compound & symmetry & case & theory & remark & static k value & measured \\
\hline
SnB2ZrS3O3 & P1 & - & r2SCAN meta-GGA & - & 12.1 & - \\
Ga3Ge2O14SbSr3 & P321 & +1.5% (0001) biaxial strain & r2SCAN+D3(BJ) & - & 12.9 & - \\
ilmenite-type NaNbO3 & R-3 & - & r2SCAN+D3(BJ)-ATM & - & 13.9 & NaNbO3 (Pbcm): static permittivity = 600 (single crystal) \\
MgCdZn2Te4 & I-4 & - & r2SCAN meta-GGA & - & 9.7 & - \\
BeMg3S3Te & R3m & - & GAM & - & 8.3 & - \\
Cs2HgClBr3 & Immm & -1% biaxial strain in the (100) plane & r2SCAN meta-GGA & - & 10.3 & - \\
AcRbTe2 & P6_3/mmc & fixed CsAcTe2 cell & r2SCAN meta-GGA & - & 11.9 & - \\
O8SnZn6 & Fm-3m & - & DFT (PBEsol) & doubtful & 21.5 & - \\
Be3CdSe3Te & R3m & - & DFT (PBEsol) & - & 9.5 & - \\
Pb4S4SeSr & Imm2 & - & DFT (PBEsol) & doubtful & 88.0 & - \\
AlLuO6Y2 & R-3 & - & r2SCAN meta-GGA & - & 18.3 & - \\
ordered Cd0.5Mg0.5S & Pmn2_1 & uniaxial strain ∥ [001]: +1.2% & r2SCAN+D3(BJ)-ATM & - & 7.4 & - \\
Cs2S3Si & C2/m & -2.25% strain along [010], no Poisson relaxation & DFT (PBEsol) & - & 7.9 & - \\
ordered KSe0.75S0.25 & P3m1 & - & DFT (PBEsol) & doubtful & 7.2 & - \\
S3Sc2 & R-3 & at 1 GPa & r2SCAN+D3(BJ) & - & 17.9 & - \\
OSb2Sr4 & I4mm & - & DFT (PBEsol) & doubtful & 23.2 & - \\